DFT results

[r²SCAN] AlAs, point defect O_As, charge -1, Cs symmetry, atom: the defect's O, with 3 Al as neighbours: on-site IFC along the stiffest principal axis (rest of the lattice fixed) = 16.1 eV/Å², self-force constant along the middle principal axis with the rest of the lattice frozen = 8.46 eV/Å², on-site force constant along the softest direction (all other atoms fixed) = 4.36 eV/Å²
[r²SCAN] 4H-SiC in P63mc, C_i–O_i center, 4H polytype, charge -1, Cs symmetry, atom: the defect's C, with 1 C, 1 O and 2 Si as neighbours: on-site IFC along the stiffest principal axis (rest of the lattice fixed) = 44.4 eV/Å², self-force constant along the middle principal axis with the rest of the lattice frozen = 32.6 eV/Å², on-site force constant along the softest direction (all other atoms fixed) = 29.4 eV/Å²
[r²SCAN] c-In2O3, Ga_In–N_O center, charge 0, C1 symmetry, atom: the defect's N, with 1 Ga, 3 In and 1 O as neighbours: on-site IFC along the stiffest principal axis (rest of the lattice fixed) = 16.6 eV/Å², self-force constant along the middle principal axis with the rest of the lattice frozen = 9.38 eV/Å², on-site force constant along the softest direction (all other atoms fixed) = 6.65 eV/Å²
[r²SCAN] ferroelectric orthorhombic HfO2, H_i–O_i center, charge -1, at a 3-fold site of O, C1 symmetry, atom: the defect's O, with 1 H, 3 Hf and 4 O as neighbours: on-site IFC along the stiffest principal axis (rest of the lattice fixed) = 48.6 eV/Å², self-force constant along the middle principal axis with the rest of the lattice frozen = 19.5 eV/Å², on-site force constant along the softest direction (all other atoms fixed) = 11.3 eV/Å²
[r²SCAN] monoclinic ZrO2, Al_Zr–N_O center, charge +3, at a 3-fold site of O, C1 symmetry, atom: the defect's N, with 2 O, 1 Al and 1 Zr as neighbours: on-site IFC along the stiffest principal axis (rest of the lattice fixed) = 51.1 eV/Å², self-force constant along the middle principal axis with the rest of the lattice frozen = 32.5 eV/Å², on-site force constant along the softest direction (all other atoms fixed) = 8.36 eV/Å²
[r²SCAN] beta-Ga2O3, Li_Ga–N_O center, charge +1, at a 3-fold site of O and a 4-fold site of Ga, C1 symmetry, atom: the defect's Li, with 4 O, 1 N and 1 Ga as neighbours: on-site IFC along the stiffest principal axis (rest of the lattice fixed) = 11.3 eV/Å², self-force constant along the middle principal axis with the rest of the lattice frozen = 5.16 eV/Å², on-site force constant along the softest direction (all other atoms fixed) = 3.49 eV/Å²
[r²SCAN] cubic Y2O3 in Ia-3, Al_Y–Va_O center, charge +2, C1 symmetry, atom: the defect's Al, with 4 O as neighbours (remark: the structure may be metastable in r2SCAN): on-site IFC along the stiffest principal axis (rest of the lattice fixed) = 24.9 eV/Å², self-force constant along the middle principal axis with the rest of the lattice frozen = 22.1 eV/Å², on-site force constant along the softest direction (all other atoms fixed) = 14.5 eV/Å²
[r²SCAN] GaN, As_N–B_Ga center, charge +1, Cs symmetry, atom: the defect's B, with 3 N and 1 As as neighbours: on-site IFC along the stiffest principal axis (rest of the lattice fixed) = 19.0 eV/Å², self-force constant along the middle principal axis with the rest of the lattice frozen = 18.5 eV/Å², on-site force constant along the softest direction (all other atoms fixed) = 13.1 eV/Å²